Simulation summary

| Formula | Space group | System | Theory | Remark | Result |
|---|---|---|---|---|---|
| BaSnZnSb2 | Cmc21 | - | PET-MAD-S 1.6 (machine-learned potential) | without LO-TO splitting | maximum zone-center phonon frequency (no LO-TO splitting) 148 cm-1 |
| La-Ru-Li compound La$_2$RuLi$_3$ | R-3m | - | PBEsol | - | calculated band-gap energy 0.0 eV |
| AgAlSiS$_4$ | I-4 | - | LDA | - | C$_{13}$ 44.30 GPa; C$_{33}$ 73.55 GPa; C$_{44}$ 32.48 GPa; VRH Poisson's ratio 0.297; speed of sound (longitudinal, polycrystalline) 4.790 km s⁻¹; polycrystalline transverse sound velocity 2.573 km s⁻¹ |
| lanthanum nickel silicide (LaNi$_2$Si$_2$) | I4/mmm | - | LDA+U | - | volume 16 Å³ per atom |
| Li$_2$CdSiSe$_2$STe | Cm | +0.8% (001) biaxial strain | LDA | - | calculated direct gap E$_g$,dir 1.591 eV |
| Hg$_4$SSe$_2$Te | R3m | - | HISS+SOC | - | calculated band-gap energy 0.0 eV |
| lutetium tantalum oxide (LuTaO$_4$) | Cmcm | - | optB86b-vdW | doubtful | harmonic average of the effective mass of holes over crystal directions 2.343 m0 |
| indium gallium telluride (InGaTe$_3$) | Cmc2$_1$ | +4.5% uniaxial strain parallel to [100] | PET-MAD-S 1.6+D3(BJ) (machine-learned potential) | - | volume 32 Å³ per atom |